Crystal & Case & Theory & r(Zn-Si) [Å] & Distance between the central Zn atom and a coordinating Cl atom [Å] & Cl–Zn–Si angle [deg] \\
\hline
gaseous Zn(SiCl3)Cl & name: chloro(trichlorosilyl)zinc & ωB97X-D3(BJ) & 2.328 & 2.101 & 180 \\
gaseous Zn(SiCl3)Cl⁻ & doublet, anion of: chloro(trichlorosilyl)zinc & ωB97X-D3(BJ) & 2.468 & 2.255 & 119 \\